ZnLaSbO (P4/nmm), (100) slab, 6.3-Å-thick slab | PBEsol | VBM depth below vacuum 2.9 eV
quartz (silica) (P3121), (0001) slab, 5.5-Å-thick slab | HSE06@PBE | VBM depth below vacuum 9.7 eV; vs expt.: SiO2 (amorphous): ionisation energy = 9.4 eV
scandium chloride (ScCl3) (R-3), ultrathin sheet, 4L | PBE+D3(BJ) | VBM depth below vacuum 8.0 eV
In2Sc3N5 (C2/m), (100) slab, 18.7-Å-thick slab | PBE | work function 5.0 eV